[r²SCAN] Li₂GdIO₆ (space group R3̄): K/μ = 1.78, longitudinal wave speed cL = 5.96 km s⁻¹, transverse speed of sound = 3.38 km s⁻¹, average sound velocity = 3.75 km s⁻¹, θ_Debye = 491 K, minimum lattice contribution to the thermal conductivity = 1.4 W m⁻¹ K⁻¹
[r²SCAN+U] Li₉Co₇O₁₆ (space group P1̄): maximum spin moment within an atomic sphere = 0.89 Bohr magnetons
[r²SCAN] WFe₃Al₂ (space group P4/mmm): DOS at EF with SOC = 0.50 per eV per atom, SOC-corrected cohesive energy = 4.85 eV atom⁻¹
[r²SCAN+rVV10] Ba₂SrYS₄ (space group P2/m): visible light transmission (VLT) through a 10 nm film = 96 %, spectral extent of optical hyperbolicity = 0.00 eV, average interband contribution to Im(ε) in the 800–2500 nm range = 0.59
[r²SCAN+rVV10] C₁₃H₆Br₂ClN₂O₃Re (space group P1̄): per-atom electron population of the occupied Cl(3p) states = 5.6, occupied Cl 3p band centre relative to the VBM = -1.72 eV
[r²SCAN] La₂Co₃RuGe₄ (space group P4̄m2): Co–Ge nearest-neighbor distance = 2.36 Å, Ru–Ge nearest-neighbor distance = 2.39 Å, La–Ge nearest-neighbor distance = 3.24 Å
[HSE] ZnMn₂GaO₆ (space group P1): theoretical Eg = 1.2 eV
[r²SCAN] NiRhCuAl (space group F-43m): N(EF) = 0.34 per eV per atom